Calculated properties

r2SCAN+rVV10 gives an m-ZrO2 (001) slab in vacuum (P21/c, 6 cation layers) (after adsorption of 2 NH3 per 27 Å² on each of the two surfaces) (remark: not checked against measurements; sensitive to the arrangement of H) an unsigned vacuum potential jump ΔV_vac between opposite faces of 0.00 eV and an ionization energy shift with respect to the bare film (referenced to the bulk band edge, average of both faces) of -2.96 eV.
PBEsol on r2SCAN+rVV10 geometries predicts that an m-HfO2 (001) slab in vacuum (P21/c, 6 cation layers) (after adsorption of 1 HF per 26 Å² on each of the two surfaces) (remark: not checked against measurements; sensitive to the arrangement of H) has an unsigned vacuum potential jump ΔV_vac between opposite faces of 0.00 eV.
r2SCAN+rVV10 gives a free-standing (-111) film of 2 cation layers cut from monoclinic (P21/c) Hf0.5Zr0.5O2 (Hf and Zr in alternate planes, with 4 H2O taken up on each face per 44 Å² cell) (remark: not checked against measurements; some molecules are loosely bound and turn easily; sensitive to the arrangement of H) an unsigned vacuum potential jump ΔV_vac between opposite faces of 0.01 eV and an ionization energy shift with respect to the bare film (referenced to the bulk band edge, average of both faces) of -1.57 eV.